Simulation summary

(-111) crystal plane of beta-phase ZrF4, as a surface, reaction ZrCl* + 3 F* → Zr vacancy + ZrF3Cl(g) at a top Zr atom (originally bonded to 6 F), 1.80 nm² cell | rev-vdW-DF2//r2SCAN+rVV10 (remark: not checked against measurements) | desorption energy of the etching product: 1.96 eV
amorphous HfF4, reaction HfBr2* + 2 F* → Hf vacancy + HfF2Br2(g) at a top Hf atom (originally bonded to 6 F), 1.39 nm² cell | RPBE//r2SCAN+rVV10 (remark: not checked against measurements; one site of one small amorphous model) | desorption energy of the etching product: 0.28 eV
δ-ZnCl2(100) surface, reaction Zn(NMe2)2* → Zn vacancy + Zn(NMe2)2(g) at a top Zn atom (originally bonded to 4 Cl), 1.82 nm² cell | HSE06-D3(BJ)//r2SCAN+rVV10 (remark: not checked against measurements) | desorption energy of the etching product: 3.61 eV
F-terminated wurtzite ZnO(10-10) with 11.9 F/nm², reaction Zn(C2H5)* + F* → Zn vacancy + ZnF(C2H5)(g) at a top Zn atom (originally bonded to 4 F and 1 O), 1.34 nm² cell | HSE06-D3(BJ)//r2SCAN+rVV10 (remark: not checked against measurements; the surface is metastable, as it has a lower form) | desorption energy of the etching product: 1.74 eV